First-principles data

At the PET-OMat-S (machine-learned potential) level, CuCr3 (P63/mmc) shows an atomic volume of 11.7 Å3/atom.
At the AK13 level, AlInCu2Se4 (Fmm2) shows a photon energy at which the absorption coefficient reaches 10 μm⁻¹ of 1.895 eV, a reflectance at 589 nm of 23.02 %, a 589 nm refractive index of 2.697, an imaginary refractive index (589 nm) of 0.587, a 193 nm refractive index of 2.476 and an imaginary refractive index (193 nm) of 1.302.
At the AM05 level, Ni2B (I4/mcm) (under uniaxial strain of +0.5% in the [001] direction) shows a D(E) averaged from about 0.2 eV below to about 0.2 eV above EF of 0.611 states/eV per atom.
At the OFR2 level, Pu (P63/m) (remark: doubtful) shows a net magnetization of 2.04 μB/atom.
At the DFT (PBEsol) level, V2SrBa3O8 (Amm2) shows a net magnetization of 0.11 μB/atom.
At the PET-OMat-S (machine-learned potential) level, PdTa (P4/nmm) (under uniaxial strain of -1% in the [100] direction) shows an energy relative to the unstrained structure of 0.085 meV/atom and a uniaxial normal stress (compression negative) of -0.207 GPa.
According to r2SCAN meta-GGA, CaSr4Ba (Amm2) has a lattice parameter a of 7.069 Å, a b-axis lattice constant of 12.88 Å, a lattice parameter c of 7.377 Å, a crystal density of 2.611 g/cm³ and an average distance from each atom to its closest neighbor of 4.219 Å.
According to r2SCAN meta-GGA, Rb2TeCl4I2 (I4/m) has an E_form of -1.32 eV atom⁻¹.
According to DFT-LDA, Al4CoFe3 (P4/mmm) has a D(E) averaged from about 0.2 eV below to about 0.2 eV above EF of 0.900 states/eV per atom, an electron spin polarization in an energy window around EF of -62.47 % and a maximum site-projected spin moment of 0.681 μ_B.
At the r2SCAN meta-GGA level, In5P4Sb (I-4m2) (under uniaxial strain of +0.75% in the [001] direction) shows an atomic volume of 27.5 Å3/atom.
At the mTASK level, MgSr2Te3 (P-3m1) (P3m1 atomic arrangement with 33% mixed pairs) shows a computed bandgap energy of 3.29 eV.
According to r2SCAN meta-GGA, Nb2Os3Sn2 (R3m) (-1% uniaxial strain along [0001]) has a median optical excitation energy of 2.896 eV, an energy relative to the unstrained structure of 1.620 meV/atom and a uniaxial normal stress (compression negative) of -2.899 GPa.